{"compound": "tetragonal Mn2Ni2PdCu", "space_group": "I4/mmm", "system": "ordering with I4/mmm symmetry, 56% of pairs unlike", "method": "PET-OMat-S (machine-learned potential)", "E_rel (reference: I4/mmm ordering, 67% unlike pairs) [meV/atom]": 4.136}